DFT results

Within r2SCAN, BaRh2In9 (space group P6/mmm) is found to have an interband ε<sub>2</sub> at 3 eV of 13 and an interband ε<sub>2</sub> at 5 eV of 6.3.
Within r2SCAN, Ba<sub>6</sub>Ag<sub>5</sub>Ge (space group Immm) is found to have a mean atomic volume of 33.8 Å³ per atom.
Within r2SCAN, Ag<sub>3</sub>SiF<sub>8</sub> (space group C222) is found to have a distance between the nearest silicon and fluorine atoms of 1.68 Å and a distance between the nearest silver and fluorine atoms of 2.16 Å.
Within r2SCAN+U, CaZn<sub>3</sub>V<sub>4</sub>O<sub>12</sub> (space group P-1) is found to have a B<sub>0</sub> of 218 GPa.